First-principles data

* ZnIn2Se4 (space group Fd-3m): MACE-MPA-0 (machine-learned potential) energy difference ΔE with respect to the I-4 phase 56.81 meV atom⁻¹
* defect stannite ZnGa2S4: PET-OMAD-S+D3(BJ) (machine-learned potential) energy difference ΔE with respect to the I-4 phase 4.47 meV atom⁻¹
* Cu2ZnSnS4 (space group Pmn2_1, No. 31): GGA-PBE energy difference ΔE with respect to the I-4 phase 8.61 meV atom⁻¹
* LiH2N (space group P-42_1m, No. 113): vdW-DF-C09 energy difference ΔE with respect to the I-4 phase 9.26 meV atom⁻¹
* Li2ZnSnS4 (space group I-42m, No. 121): optB88-vdW (remark: doubtful: it includes the strain energy of another functional's geometry) energy difference ΔE with respect to the I-4 phase 7.65 meV atom⁻¹
* stannite Ag2ZnSnS4: PET-MAD-S 1.6 (machine-learned potential) energy difference ΔE with respect to the I-4 phase 16.65 meV atom⁻¹